GGA-PBEsol gives GaAlN2 (P3m1) (remark: without LO-TO splitting) a highest phonon wavenumber at q = 0 (without LO–TO splitting) of 700 cm-1.
GGA-PBEsol predicts that löllingite-type ruthenium diarsenide (+1% biaxial strain in the (001) plane) (remark: without LO-TO splitting) has a highest phonon wavenumber at q = 0 (without LO–TO splitting) of 297 cm-1.